Computed values

Q: What does a learned potential, in random cells that it relaxed and DFT didn't give for LiZn4N3 (P3m1) (pair: Li Zn)?
A: The MLIP ordering energy is 29 meV per atom.

Task: estimate the a learned potential, in random cells that it relaxed and DFT didn't result for Bi2InS4Cl (C2/m) (pair: Cl S).
Answer: MLIP ordering energy 80 meV per atom

Task: estimate the a learned potential, in random cells that it relaxed and DFT didn't result for CaRhIr (Imma) (pair: Ir Rh).
Answer: MLIP ordering energy 4 meV per atom

Task: estimate the a learned potential, in random cells that it relaxed and DFT didn't result for BaCdIn2Pb (I4mm) (pair: Cd In).
Answer: MLIP ordering energy 8 meV per atom

Task: estimate the a learned potential, in random cells that it relaxed and DFT didn't result for Lu4PbC2Sb (P-6m2) (pair: Pb Sb).
Answer: MLIP ordering energy -3 meV per atom